DFT results

TASK run on near-interface W_In in an a-HfO2/a-In3GaZn2O8 stack, d_int = 3.0 Å (in a-In3GaZn2O8, from interface #1) (remark: one site in one model; shallow levels aren't counted) finished: stable defect charge at E_F − E_V = 0, with E_V that of a-In3GaZn2O8 = 3 e, equilibrium defect charge in the n-type limit, E_F = E_C of amorphous In3GaZn2O8 = 2 e
HSE run on boron nitride (F-43m, cubic), Y_B defect (remark: not converged with the cell's size; the host's gap may be too narrow) finished: charge-state transition level (0/+) referenced to the VBM = 0.29 eV, charge-state transition level (0/+) under the CBM = 5.50 eV
PBE0-D3(BJ) run on gaseous AlMe2(dmae), dmae: 2-dimethylaminoethoxo finished: Al-C bond distance, center to ligand = 1.970 angstrom, Al-O bond distance, center to ligand = 1.760 angstrom, Al-N bond distance, center to ligand = 2.079 angstrom, intrinsic atomic orbital partial charge on the central aluminum = 1.17 e, q(Al) of the central atom from Bader analysis = 2.40 e
r2SCAN+rVV10 run on HfCp2Cl2 adsorbed on amorphous SiO2 with 4.1 F per nm², coverage 0.69 per nm², intact (remark: one small patch, and a learned potential made the glass; the surface is metastable, as it has a lower form) finished: d_min(Cl_ads···Si_surf), nonbonded = 3.53 angstrom, largest change in Hf-Cl bond length on adsorption = 0.021 angstrom, largest change in Hf-C bond length on adsorption = -0.019 angstrom, largest change in C-C bond length on adsorption = -0.010 angstrom
rev-vdW-DF2 run on a 4-layer stack of MoS2 in AbA BcB CaC AbA stacking, sites lettered from the bottom, anions in capitals (remark: not checked against measurements) finished: lattice const. (fixed to the 1L value) = 3.163 angstrom, binding energy per pair of adjacent layers = 22.66 meV/Å², electrostatic potential difference (vacuum above minus vacuum below) = -189.2 mV, 2D sheet polarization normal to the plane (positive toward the top) = -1.675 pC/m
PBEsol on rescaled r2SCAN geometries run on added oxygen atom in amorphous Ru70Ta30, in one cell, at the most stable site, with nearby atoms Ta 2.06, Ta 2.07, Ta 2.13, Ru 2.14, Ru 2.23 Å away, without zero-point energy (remark: not checked against measurements; a learned potential made the glass) finished: solution energy per atom at the most stable site relative to triplet O2 gas = -2.40 eV
GGA-PBEsol run on tetragonal (P42/nmc) ZrO2 with Y on 6.25% of the cation sites and Nb on 6.25% of the cation sites, stress-free, one quasi-random Zr28Y2Nb2O64 cell (remark: not checked against measurements) finished: one third of the trace of the optical dielectric tensor = 5.59
r²SCAN run on amorphous In-Ga-Zn oxide (In:Ga:Zn = 5:1:3), Ga atom (bonded to 4 O at 1.82 to 1.88 Å) (the lower in coupling of 2 such), defect-free, quenched sample 1 (remark: such values missed their lab check; a learned potential made the glass) finished: ⁷¹Ga QCC (C_Q) = -13.2 MHz, η (EFG) = 0.45
optB88-vdW//rev-vdW-DF2 run on the reaction Ru(CH2CHCH2)(CH2CCH2)* → Ru(CH2CHCH2)* + CH2CCH2* on Ru(0001) (remark: this method puts whole depositions too far uphill) finished: reaction energy with each species adsorbed separately = 0.03 eV
PBEsol ΔSCF on r2SCAN+rVV10 geometries run on hydroxylated (-111) surface of monoclinic HfO2 with 2.3 terminal and 2.3 bridging OH groups per nm², O atom (bonded to N, and to Hf of the surface) of intact adsorbed N2O, surface coverage 0.76 nm⁻² (remark: its lab check passed, but had no case like this; less sure, as electrons probably drifted into a level that the hole pulls down) finished: O 1s binding energy (referenced to the vacuum level of the adsorbate-free surface, calibrated to one measured line) = 540.65 eV, ΔE_B(O 1s) relative to the substrate line = 5.30 eV
ωB97X-D3(BJ) run on gaseous Ti(tBu)Cl3⁺, doublet, cation of: (tert-butyl)trichlorotitanium (remark: the ion is at best metastable) finished: zero-point energy = 3.375 eV
PBE0-D3(BJ)/SMD//B3LYP-D4 run on Si-Si bond oxidation by Br2 in water (silicon cluster model Si(SiH3)F2-SiH3), single-step oxidation in 1 M etchant, 3 extra water molecules treated explicitly (remark: this method missed its lab check) finished: complexation free energy at 25 °C (reactant complex minus separated reactants) = 28.3 kJ mol⁻¹, Gibbs energy of the transition state relative to the separated reactants (Si-O forms, Si-Br forms, Si-Si breaks, Br-Br breaks and H transfer, 25 °C) = 72.7 kJ/mol, ΔG of the product complex vs. separated reactants (25 °C) = -310.2 kJ mol⁻¹
harmonic transition-state theory on r2SCAN+rVV10//rev-vdW-DF2 run on SiH3SiH dissociation into SiH3 and SiH on the Si-terminated (011) surface of IrSi (lattice axes b < a < c) (remark: the same calculation in rev-vdW-DF2 missed its lab check on barriers) finished: decadic logarithm of the forward rate coefficient in s⁻¹ at 200 °C = 6.8, decadic logarithm of the forward rate coefficient in s⁻¹ at 300 °C = 7.8, decadic logarithm of the forward rate coefficient in s⁻¹ at 400 °C = 8.5, log₁₀(k_−1/s⁻¹), reverse step, per site with θ = 1 for each reacting adsorbate, T = 300 °C = -0.9
r2SCAN+rVV10 run on fluorinated α-Al2O3(0001), with 10.2 F per nm², reaction Al* + F* + HCOOH(g) → Al(HCOO)* + HF(g) at a top Al atom (originally bonded to 3 F and 3 O), in a rebuilt form of the surface, 1.37 nm² cell (remark: not checked against measurements; the starting site has a lower form; the surface has many rebuilt forms, and lower ones may exist) finished: ΔE_uptake of the ligand = -0.88 eV
ωB97X-D3(BJ) run on gaseous Ta(NtBu)F2, name: (tert-butylimido)difluorotantalum finished: q_Hirshfeld(Ta) = 0.75 e, Hirshfeld charge on the NtBu ligand = -0.24 e, partial charge per F atom (Hirshfeld) = -0.25 e, Hirshfeld atomic spin population of tantalum = 0.99, Hirshfeld spin population on the NtBu ligand = -0.01, Hirshfeld atomic spin population of each F = 0.01
r2SCAN-D4//ωB97X-D3(BJ) run on gaseous NF2Br, name: bromodifluoroamine (remark: not checked against measurements; not a one-electron transition, so may not be a spectrum's first strong band) finished: vertical electron detachment energy of the weakly bound anionic fragment complex = 3.44 eV
HSE06 on r2SCAN geometries run on amorphous InGaZnO4, O atom (bonded to 1 Ga and 2 Zn; 3.58 Å from the defect) at interstitial H (charge +1; as a hydroxyl; nearest metals Zn at 2.3 Å, Zn at 2.5 Å, In at 2.5 Å, In at 2.6 Å and In at 2.8 Å) (remark: such values missed their lab check; a learned potential made the glass) finished: C_Q(¹⁷O) = 4.75 MHz
HSE06 ΔSCF on r2SCAN+rVV10 geometries run on (0001) face of beta-Si3N4 bearing 6.0 NH2 and 6.0 NH species per square nanometre, O atom (in a molecule with no bond to the surface; bonded to H and C; donating an H bond to N) of intact adsorbed HCOOH, surface coverage 0.67 nm⁻² (remark: not checked against measurements) finished: binding-energy shift ΔE_b of the O 1s photoemission peak, taking O attached to both H and C in gas-phase HCOOH as zero = -3.69 eV
rev-vdW-DF2 run on adsorbed CH3CH(CH3)NC(CH3)NC(CH3)2O on Cu(111) (remark: this method missed its lab check) finished: formation energy w.r.t. CH4(g) + NH3(g) + H2O(g) + H2(g) = 6.62 eV
G0W0 from r2SCAN + r2SCAN relaxation energies run on ordered Ge0.25Si0.75 (P-4m2, tetragonal), Gd_Si defect, ordered alloy, Wyckoff position 2g with 2 Si and 2 Ge neighbors at an average distance of 2.38 Å (remark: not converged with the cell's size; not checked against measurements; 4f levels left out) finished: charge-state transition level (0/+) referenced to the VBM = 0.27 eV, charge-state transition level (−/0) referenced to the VBM = 0.57 eV
ωB97M-V//ωB97X-D3(BJ) run on gaseous CrO, name: chromium monoxide (remark: a ground state's spin is unsure) finished: energy change of the anion on relaxation from the neutral geometry = 0.01 eV
ωB97M-V//ωB97X-D3(BJ) run on gas-phase dissociative ionization e⁻ + ZnEt(nPr) → ZnEt⁺ + nPr + 2 e⁻ (remark: not checked against measurements) finished: thermodynamic threshold energy at 0 K = 9.83 eV
rev-vdW-DF2 run on bilayer of WSSe (Se-W-S from the bottom) on WSe2 midway between AbA BcB and AbA CaC stacking, stacking sequence read from the bottom up, capital letters denote anions, lattice-matched by strain (remark: not checked against measurements; sensitive to the choice of valence shells) finished: stacking energy relative to AbA BcB = 15.24 meV per unit cell, interlayer distance between facing atomic planes = 3.325 angstrom
r2SCAN-D4//ωB97X-D3(BJ) run on the gas-phase dissociative electron attachment e⁻ + HfCpH → HfH⁻ + Cp (remark: not checked against measurements; a ground state's spin is unsure; a structure keeps a stray imaginary mode) finished: thermodynamic threshold energy at 0 K = 4.04 eV
PBEsol on HSE06 geometries run on wurtzite GaN (P63mc), Si on Ga's site next to a vacancy of Ga, charge 0, spin 1, about C1 symmetry, nucleus: Ga with 4 N at 1.93 to 1.95 Å, 3.89 Å from the atom with the most spin, mean of 2 alike (remark: the ground state is unsure; the isotropic part lacks core polarization) finished: isotropic hyperfine parameter a(⁶⁹Ga) = -41.1 MHz, ⁶⁹Ga anisotropic hyperfine parameter b (A∥ = a + 2b) = 0.73 MHz
r2SCAN+rVV10 run on H/Si(001)-(2×1), reaction SiH4(g) + H* → SiH3* + H2(g) (exchange with a surface group; the two bonds swap partners) at a surface Ge atom next to Ge, A = 2.36 nm² per surface cell finished: ZPE correction to the activation barrier, relative to the adsorbed state = -0.06 eV, difference in zero-point energy between the transition state and the separated reactants = -0.02 eV, ZPE shift of the initial-state adsorption energy (before reaction) = 0.04 eV, zero-point correction to ΔE_rxn, from the separated reactants to the separated products = -0.09 eV
r2SCAN on r2SCAN+rVV10 geometries run on clean RuAl(110), C atom (in CH3; bonded to 3 H, and to 2 Ru of the surface) of reacted SiHMe3 (split into C2H6Si (on Ru), H (on Ru) and CH3 (on Ru)), surface coverage 1.00 nm⁻² (remark: other products may be lower) finished: Bader effective charge of carbon in the ground state = -0.30 e, atoms-in-molecules (AIM) charge on C with the core vacancy present and its charge counted = -1.10 e, core-hole-induced increase in the adsorbate's Bader electron count (overestimates CT) = 0.72
dielectric-dependent range-separated hybrid r2SCAN run on Au adsorbed on free-standing monolayer 1T-PtSe2 (remark: such values missed their lab check) finished: charge-state transition level (0/+) referenced to the VBM = 0.90 eV, charge-state transition level (0/+) under the CBM = 1.57 eV, ε(+1/0) vs. vacuum = -5.54 eV
B2GP-PLYP-D3(BJ)//ωB97X-D3(BJ) run on the gas-phase dissociative ionization e⁻ + Mo(PF3)3 → Mo(PF3)2⁺ + PF3 + 2 e⁻ (remark: not checked against measurements; a ground state's spin is unsure) finished: thermodynamic threshold energy at 0 K = 9.88 eV
HSE06 + a hydrogenic model with r2SCAN's band mass run on indium nitride, C_In defect (remark: an unsure finite-size correction; this method missed its lab check) finished: charge-state transition level (0/+) referenced to the VBM = 0.68 eV, charge-state transition level (0/+) under the CBM = 0.00 eV
r2SCAN+rVV10//rev-vdW-DF2 run on the reaction CHOH* → HCO* + H* on Ni/Si-terminated NiSi(111) (remark: not checked against measurements) finished: reaction energy with each species adsorbed separately = -1.28 eV
r2SCAN with HSE06 band edges run on monoclinic zirconia (P2_1/c, monoclinic), Y_Zr defect, optimal growth conditions for doping, Y at -8.3 eV and Zr at -9.04 eV on a chemical-potential scale where the pure elements are 0 (remark: not checked against measurements) finished: ΔE_f(q = -1) with the Fermi energy at the VBM = 2.72 eV, formation energy with the Fermi level at midgap = 0.12 eV